r²SCAN predicts that W7B2 (space group Cmmm) has a V/N of 13.5 Å³ per atom.

PBE-D3 gives HF/TFA (230 °C, 1000 Pa) (remark: the pressure is the additive's, beside 1,000 Pa of HF) a transition-state energy with the helper on nitride of -0.64 eV, a fraction of the nitride etch rate due to the additive of 0.75, a co-reactant-assisted TS energy on oxide of 0.03 eV and a log10 selectivity towards nitride of 3.79.

r²SCAN predicts that orthorhombic CaFeO3 (calcium ferrate(IV)) (space group Imma, no. 74) has a density of 4.53 g/cc, a decomposition energy (negative if stable) of 7 meV per atom, an energy of cohesion of 5.32 eV/atom and a DOS at the Fermi level of 0.18 per eV per atom.

r²SCAN gives rock-salt baria a density of 5.98 g/cc, a decomposition energy (negative if stable) of -511 meV per atom and an energy of cohesion of 5.20 eV/atom. Experiment gives BaO (Fm-3m) a density of 6.02 g/cm³ (halite type) and a cohesive energy of 5.12 eV per atom (atomization enthalpy at 298 K, from measured heats, thermochemical cycle).

HSE with spin-orbit coupling, exact exchange interpolated by composition predicts that GaIn3Sb4 with −1.4% applied strain has a height of the lowest X or L conduction-band minimum of 0.206 eV.

GGA-PBE predicts that the ThCr2Si2-type Ni2KSe2(001) surface (spin-restricted) has a vacuum work function of 1.53 eV.

a learned potential, which relaxed it where DFT didn't gives hexagonal Ir2Ca2I (space group P-6m2, no. 187) an average atomic volume at the MLIP-relaxed geometry of 26.44 Å³ per atom, a formation energy after relaxation with a machine-learned potential only of -0.761 eV/atom and a ML-potential energy above competing phases at the potential's own optimised structure of 53 meV per atom.

r2SCAN+rVV10 predicts that the monoclinic BeRaSe2(20-1) surface (space group C2/m, no. 12) has a VBM depth below vacuum of 4.07 eV.

rev-vdW-DF2 predicts that hexagonal TaS2 (tantalum disulphide) (space group P63mc, no. 186) has a density of 6.97 g/cc, a decomposition energy (negative if stable) of 25 meV per atom and a DOS at the Fermi level of 0.51 per eV per atom. Experimentally, TaS2 (hexagonal) has a density of 6.86 g/cm³ (298 K).

r²SCAN predicts that tetragonal BeCu2S2 (space group P41212, no. 92) has a V/N of 16.1 Å³ per atom.

r²SCAN predicts that cubic Ga2Pd6Pr3 (space group Im-3m, no. 229) has a density of 9.08 g/cc and a DOS at the Fermi level of 0.671 per eV per atom.

r²SCAN gives the orthorhombic AlAcGe(001) surface (space group Imma, no. 74) an E_surf of 0.99 J/m².